{"formula": "Mo-on-Mo(110) thermal ALD with (C5H5)Mo(CO)2NO dosed before N2H4 in each cycle", "case": "doses: 10 Pa for 2 s then 100 Pa for 10 s, with 5 s purges", "xc": "a mean-field microkinetic model on r²SCAN+rVV10//rev-vdW-DF2 (worse than guessing on published processes)", "remark": "this model missed its lab check; the model has no sink for the precursor's carbon, so any that stays limits growth; saturation is unsure, as dense layers rebuild the surface; no growth of Mo, with solid C favoured; that may be false, as this functional puts deposition too far uphill; not yet steady", "net Mo atom uptake per ALD cycle at 100 °C [atoms/nm²]": 0.00}